First-principles data

## InS in R-3m, +4.5% shear strain between [11-20] and [0001]
SevenNet-0+D3(BJ) (machine-learned potential) results
elastic strain energy: 1.368 meV/atom
shear stress: 0.365 GPa

## Rb$_3$CdH$_5$ in #140, +1.6% (001) biaxial strain
PBEsol results
elastic strain energy: 0.783 meV/atom
mean in-plane stress (negative in compression): 0.371 GPa

## BaZrO$_3$ (barium zirconium oxide) in #140, [110], [001] shear strain component = +3%
r²SCAN+D3(BJ)-ATM results
elastic strain energy: 3.668 meV/atom
shear stress: 2.694 GPa

## Ba3Sr3P3ICl2 in Cm, -1.2% biaxial strain in the (001) plane
r2SCAN results
elastic strain energy: 1.945 meV/atom
mean in-plane stress (negative in compression): -0.757 GPa

## Sc3InN4 in P4/mmm, +1% uniaxial strain along [001]
r2SCAN results
elastic strain energy: 0.953 meV/atom
uniaxial stress σ (positive in tension): 2.797 GPa

## rutile GeO2 in P42/mnm, -1% biaxial strain in the (110) plane
r2SCAN results
elastic strain energy: 4.603 meV/atom
mean in-plane stress (negative in compression): -7.343 GPa

## YScAl2N4 in C2/m, +2.4% biaxial strain in the (010) plane, other dimensions held
PBEsol results
elastic strain energy: 17.00 meV/atom
mean in-plane stress (negative in compression): 10.01 GPa

## Ga$_2$BP$_3$ in #36, uniaxial [010] strain of +0.75%
PET-OMAD-S (machine-learned potential) results
elastic strain energy: 0.521 meV/atom
uniaxial stress σ (positive in tension): 1.307 GPa

## CuHg$_2$GaSe$_4$ in #82, [110], [001] shear strain component = +2.25%
SevenNet-0 (machine-learned potential) results
elastic strain energy: 0.803 meV/atom
shear stress: 0.436 GPa

## rock-salt PbSe in Fm-3m, +1.2% biaxial strain in the (110) plane
PBEsol results
elastic strain energy: 2.439 meV/atom
mean in-plane stress (negative in compression): 1.156 GPa

## ZrTeS$_4$ in #10, [100], [010] shear strain component = +5.4%
PET-OMat-S+D3(BJ) (machine-learned potential) results
elastic strain energy: 1.984 meV/atom
shear stress: 0.489 GPa

## CsRb$_5$Au$_2$Br$_4$ in #12, (001) plane strained biaxially by -1.5%, remaining dimensions unchanged
BEEF-vdW results
elastic strain energy: 1.776 meV/atom
mean in-plane stress (negative in compression): -0.369 GPa

## In$_4$SbPBi$_2$ in #82, +1% (001) biaxial strain
r2SCAN results
elastic strain energy: 1.238 meV/atom
mean in-plane stress (negative in compression): 0.576 GPa

## wurtzite CdS in P63mc, -2.25% uniaxial strain along [1-100], other dimensions held
optB86b-vdW results
elastic strain energy: 3.778 meV/atom
uniaxial stress σ (positive in tension): -1.817 GPa

## 3R-copper aluminum dioxide, uniaxial [0001] strain of -1%
PBEsol results
elastic strain energy: 1.749 meV/atom
uniaxial stress σ (positive in tension): -5.446 GPa

## InAl$_2$N$_3$ in #44, +2.4% (001) biaxial strain
PBEsol results
elastic strain energy: 8.881 meV/atom
mean in-plane stress (negative in compression): 4.895 GPa